{"compound": "the aqueous cleavage of the Ge-Ge bond of Ge(GeH3)2(OH)-GeH3 (a cluster model of germanium) by water (helped by NH3)", "system": "3 further explicit waters, etchant at 1 mol/L, associative path", "method": "PBE0-D3(BJ)/SMD//B3LYP-D4", "remark": "this method missed its lab check; ωB97M-V's barriers for Ge and SiGe are far above those from measured etch rates", "Gibbs energy barrier at 25 °C (largest rise from the reactants or any minimum reached first) [kJ/mol]": 108.9, "log10 of the Eyring rate per bond in s⁻¹ (25 °C, 1 mol/L of etchant)": -6.3}
{"compound": "amorphous oxide with a metal composition of In:Ga:Zn = 1:1:4", "system": "O atom (bonded to 1 In, 1 Ga and 1 Zn; 2.92 Å from the defect) at interstitial H (charge +1; as a hydroxyl; nearest metals Zn at 2.3 Å, Ga at 2.6 Å, Ga at 2.7 Å, In at 2.9 Å and Zn at 2.9 Å)", "method": "HSE06 on r²SCAN geometries", "remark": "such values missed their lab check; a learned potential made the glass", "quadrupole coupling C_Q of ¹⁷O [MHz]": 4.73}
{"compound": "dissociation of adsorbed CH3CHO into adsorbed CH3CO and H on the Al/Ru-terminated RuAl(110) surface", "method": "r²SCAN+rVV10//rev-vdW-DF2", "remark": "not checked against measurements; the slab's lower magnetic state isn't used", "reaction energy (each species adsorbed separately) [eV]": -0.70}
{"compound": "β-Ga2O3", "space_group": "C2/m", "system": "Al on Ga's site next to a vacancy of O, on the O site with 3 Ga neighbours at a mean 1.91 Å and the Ga site with 6 O neighbours at a mean 2.00 Å, net spin 1 μB at charge +1 and 0 μB at charge 0, in a metastable form at charge 0", "method": "HSE06 + one-dimensional multiphonon theory", "remark": "one charge is never the lowest (negative U); the pair isn't bound at some charges; the host also self-traps holes; such values missed their lab check badly, and real capture can be far faster", "direct multiphonon capture cross-section at 300 K (hole capture at charge 0) [cm²]": 2.3e-17, "direct multiphonon capture cross-section at 150 K (hole capture at charge 0) [cm²]": 7.8e-18, "direct multiphonon capture cross-section at 450 K (hole capture at charge 0) [cm²]": 5.7e-17, "direct multiphonon capture coefficient at 300 K (hole capture at charge 0) [cm³/s]": 1.4e-10, "activation energy of the capture cross-section near 300 K (hole capture at charge 0) [eV]": 0.05}
{"compound": "O_i defect in amorphous Ga-Zn oxide, cation ratio Ga:Zn = 2:1", "system": "at a site where it rests at charge 0 as a peroxide ion, with O bonded to Ga at 1.95 Å, Zn at 2.03 Å, Ga at 2.03 Å, and O bonded to Ga at 1.99 Å, Zn at 2.22 Å, Fermi level at the conduction band minimum, against ½O2", "method": "HSE06", "remark": "a learned potential made the glass; not checked against measurements, and a related check on crystals missed; one site in one model; includes a lasting rearrangement of the glass", "formation energy (charge -2) [eV]": -2.07}
{"compound": "the reaction SiH2CH3* → CH3* + SiH2* on Mo/Si-terminated tetragonal MoSi2(110)", "method": "harmonic transition-state theory on optB88-vdW//rev-vdW-DF2", "remark": "the same calculation in rev-vdW-DF2 missed its lab check on barriers", "log10 of the forward rate constant in s⁻¹ (200 °C)": 0.9, "log10 of the forward rate constant in s⁻¹ (300 °C)": 3.0, "log10 of the forward rate constant in s⁻¹ (400 °C)": 4.5, "log10 of the backward rate constant in s⁻¹ (300 °C, per site at unit coverages)": 5.7}
{"compound": "amorphous indium-zinc oxide (1:5 In:Zn)", "system": "O atom (bonded to 4 Zn at 1.96 to 2.03 Å), defect-free, quenched sample 5", "method": "LAK on r²SCAN geometries", "remark": "such values missed their lab check; a learned potential made the glass", "quadrupole coupling C_Q of ¹⁷O [MHz]": 2.32}
{"compound": "tetragonal (P42/nmc) HfO2 with Tm on 12.5% of the cation sites and compensating vacancies on 3.12% of the O sites", "system": "stress-free, one quasi-random Hf28Tm4O62 cell", "method": "r²SCAN+rVV10", "remark": "not checked against measurements; the tetragonal cell is distorted, and is tetragonal only on average; 4f levels left out", "computed band gap (counting any defect levels) [eV]": 4.80}
{"compound": "clean (110) surface of molybdenum", "system": "band of the C-H stretch of CH bonded to two C, Mo and Pt (mixed with the C-H stretch of CH bonded to two C and three Mo; one mode per cell) at the reacting site after the step Pt(MeCp)Me3 → Pt(MeCp)Me2* + Me*, 1.1 nm² cell", "method": "PBEsol", "remark": "such values missed their lab check in r2SCAN+rVV10; other bonds also changed, which the equation doesn't show; the product may have lower forms", "harmonic wavenumber [cm-1]": 2929}
{"compound": "Sn transport along the coincidence interface of Cu(111) with SiO2(0001) (α-quartz, O-terminated)", "system": "matched at 4:1 surface cells, rotated by 0°, SiO2 strained by 2.8% and 2.8%", "method": "PBEsol", "remark": "the same calculation in r2SCAN missed its lab check; an idealized interface", "segregation energy from its most stable site in bulk Cu (negative if bound) [eV]": -0.81}
{"compound": "ZrO2(001) (monoclinic, hydroxylated, 7.5 bridging OH/nm²)", "system": "band of the antisymmetric Si-C stretch of CH3 bonded to Si (mixed with the rock of CH3 bonded to Si; one mode per cell) at the reacting site after the step O-H* + SiMe3(NMe2) → O-SiMe3* + HNMe2, 1.1 nm² cell", "method": "r²SCAN+rVV10", "remark": "such values missed their lab check in r2SCAN+rVV10; the product may have lower forms", "harmonic wavenumber [cm-1]": 690, "harmonic wavenumber with D in place of H [cm-1]": 573}
{"compound": "bare diamond(100), with symmetric dimers (2×1)", "system": "etch step CF4(g) → CF3 (on 1 C) + F (on 1 C) (CF4 breaking its C-F bond), 1.01 nm² cell", "method": "r²SCAN+rVV10", "remark": "not checked against measurements; r2SCAN+rVV10's magnetism here may be an artefact", "activation barrier (from the adsorbed state) [eV]": 2.02, "transition-state energy (relative to the separated reactants) [eV]": 1.77, "reverse barrier [eV]": 4.06, "overall barrier (largest rise from any state to a later one) [eV]": 2.02}